Calculated properties

Formula & Symmetry & System & Method & Remark & Result \\
\hline
Cd3SeTe2 & Imm2 & - & DFT (r2SCAN) & doubtful: it includes the strain energy of another functional's geometry & E$_{form}$ -0.61 eV atom⁻¹ \\
Na$_2$SnMoO$_6$ & R$\bar{3}$ & - & DFT (r2SCAN) & - & hole effective mass m$_h$* harmonically averaged over directions 3.076 m₀ \\
Ag$_8$S & F$\bar{4}$3m & - & DFT (PBEsol) & - & D(E) averaged from about 0.2 eV below to about 0.2 eV above E$_F$ 0.183 states/eV per atom; energy relative to the Immm phase 120.5 meV/atom \\
BiSb3S6 & - & sheet & DFT (PBEsol) & - & computed electronic band gap 0.64 eV \\